Mg segregated at the Σ5 (210)[001] symmetric tilt grain boundary in bcc Mo (one segregated atom for every 0.89 nm² of boundary) was studied in DFT (r2SCAN) (remark: this method missed its lab check), where its energy change on moving the solute from a substitutional site in bulk Mo to the most stable segregation site equals -0.64 eV.